Computed values

Cu4Pt5Pd (P4/mmm); DFT (r2SCAN); mean interband ε2 from 800 to 2500 nm 41
Ga3NiTa2 (P6_3/mmc); DFT (r2SCAN); mean interband ε2 from 800 to 2500 nm 39